In-Ga-Zn oxide (amorphous, 1:3:6 metal atomic ratio), O atom (neighbours Ga at 1.84 Å (which has 3 O), Ga at 1.87 Å (4 O), Zn at 1.97 Å (5 O); 2.88 Å from the defect) at an O vacancy holding two H (charge 0; as two H on metals; the missing O was bonded to 1 In, 1 Ga and 1 Zn; nearest metals Ga at 2.2 Å, Zn at 2.2 Å, In at 2.3 Å, Zn at 3.3 Å and Zn at 3.5 Å) / r2SCAN meta-GGA (remark: not checked against measurements; a learned potential made the glass; with the core hole its sign may differ) / O 1s XPS binding energy shift (initial-state approximation) referenced to the mean of all O sites in the defect-free film 0.05 eV / initial-state O 1s core-level shift (CLS) from the same atom's binding energy in the pristine structure -0.41 eV
F/NH-terminated β-Si3N4(0001) (6.0 F/nm², 6.0 NH/nm²) after adsorption of 0.7 HF/nm², 1.50 nm² cell / r²SCAN+rVV10 / mean QTAIM (Bader) atomic charge of added H bonded to 1 F 0.75 e / mean H-F bond distance for added H coordinated to 1 F 0.937 angstrom
cubic boron arsenide, oxygen interstitial, neutral, 1e20 defects/cm³ / r²SCAN + T-matrix and Boltzmann transport (remark: this method missed its lab check; rough, as an atom is too loosely held to be harmonic) / κ_ph at T = 200 K 283 W/(m K) / κ_ph at T = 400 K 179 W/(m K) / κ_ph at T = 600 K 140 W/(m K)
O interstitial in low-density amorphous InGaZnO4 (5.24 g/cm³), at a site where it rests at charge 0 as a peroxide ion, with O bonded to Zn at 1.96 Å, Zn at 2.10 Å, In at 2.23 Å, and O bonded to Zn at 2.01 Å, In at 2.32 Å, Fermi level at the conduction band minimum, against ½O2 / r2SCAN meta-GGA (remark: a learned potential made the glass; not checked against measurements, and a related check on crystals missed; one site in one model) / formation energy in charge state 0 0.68 eV / formation energy in charge state -2 -1.03 eV
gaseous WH2F, name: fluorodihydridotungsten / PBE0-D3(BJ)//ωB97X-D3(BJ) (remark: not checked against measurements) / vertical ionisation energy (VIE) 8.77 eV / IP_ad 8.54 eV / electron affinity at the fixed neutral geometry 0.61 eV / electron affinity (adiabatic) 1.05 eV / negative-ion vertical detachment energy 1.77 eV
GaN in the layered hexagonal phase constrained flat, with anion-site O at 6.25% and compensating cation vacancies at 2.08% of cation sites, stress-free, Ga47N45O3 cell / DFT-LDA (remark: not checked against measurements) / total energy relative to the wurtzite structure 446.1 meV per formula unit
clean Cu(111), isopropoxodimethylaluminium adsorbed on a full inhibitor layer of acetylacetone (enol) (bound by Hacac → C5H7O2* + ½ H2; 2.7 per nm²), less one molecule per cell,, 1.48 nm² cell / rev-vdW-DF2//r²SCAN+rVV10 (remark: not checked against measurements) / non-dissociative adsorption energy (negative if bound) -1.51 eV
short-circuited Hf(0001)/wurtzite GaN(0001)/Hf(0001) capacitor, 8 cation planes thick, hcp Hf strained to fit the film, single domain, planes counted from the interface that the polarization points away from / r²SCAN+rVV10 (remark: not checked against measurements; an interface reacted) / mean cation Bader charge q_Bader in cation plane 1 -0.14 e / mean cation Bader charge q_Bader in cation plane 2 1.62 e / mean cation Bader charge q_Bader in cation plane 3 1.62 e / mean cation Bader charge q_Bader in cation plane 4 1.62 e / mean cation Bader charge q_Bader in cation plane 5 1.62 e / mean cation Bader charge q_Bader in cation plane 6 1.62 e
antipolar orthorhombic (Pbca) HfO2 with Ce on 6.25% of the cation sites, stress-free, one quasi-random Hf30Ce2O64 cell / r2SCAN meta-GGA (remark: not checked against measurements) / calculated band gap (counting any defect levels) 2.5 eV
gaseous Fe(acac)⁻, quintet, anion of: (acetylacetonato)iron / PBE0-D3(BJ)//ωB97X-D3(BJ) / electronic energy of the S = 3 state relative to the S = 2 state 0.16 eV
tantalum monocarbide in No. 225, manganese substituting for tantalum / RPBE on r²SCAN geometries / Mn magnetic moment 3.10 Bohr magnetons
alpha-Ga2O3 in R-3c, Mo on Ga's site / HSE06 hybrid DFT (remark: this charge state isn't settled) / r_min(Mo–O), charge state q = +3 1.79 angstrom / Mo off-site displacement, q = +3 0.04 angstrom / r_min(Mo–O), charge state q = +2 1.79 angstrom / Mo off-site displacement, q = +2 0.07 angstrom / r_min(Mo–O), charge state q = +1 1.95 angstrom / Mo off-site displacement, q = +1 0.06 angstrom
CH3CH2CH2CH3 adsorbed on Al-terminated γ-TiAl(110) / rev-vdW-DF2 / change in zero-point vibrational energy (ZPVE) upon adsorption 0 eV / net Bader charge of the adsorbate -0.08 e / adsorbate-induced work function change, one adsorbate per 1.37 nm² -0.12 eV / upper end of the adsorbate's harmonic vibrational spectrum 2995 cm^-1
corundum (aluminium oxide), phosphorus substituting for oxygen, net spin 0 μB at charge +5 and 1 μB at charge +4 / r2SCAN meta-GGA (remark: it has rearranged away from the named sites; an unsure charge correction; such values missed their lab check) / PL FWHM (0 K, electron capture, initial charge +5) 0.68 eV
an extra Mo atom in hydrogenated amorphous silicon, with 10% H, mean over cells' lowest sites / DD-PBE0 on r²SCAN geometries (remark: not checked against measurements; a learned potential made the glass; charge or spin leaves the guest in some cells; an electronic state is unsure) / charge-state transition level (2+/+) referenced to the VBM 0.40 eV / charge-state transition level (+/0) referenced to the VBM 0.61 eV
transition state of the gas-phase protolysis Ru(C2H5)Cp(CO)2 + HCl → RuCpCl(CO)2 + C2H6, singlet path, step 1 of 2 / ωB97X-D3(BJ) / d(H–C) for the bond formed by the reaction 1.36 angstrom / Mayer bond order (MBO) of the H–C bond created during the reaction 0.36